Calculated properties

RPBE gives B on Si's site in CoSi2 (Fm-3m) (remark: not checked against measurements) a defect formation energy relative to the lowest-energy B site at the Co-rich limit where a native defect becomes spontaneous of 0.51 eV, a defect formation energy relative to the lowest-energy B site at the Si-rich limit where a native defect becomes spontaneous of 1.87 eV and a ΔE_f relative to the most stable B site (midpoint chemical potentials) of 1.19 eV.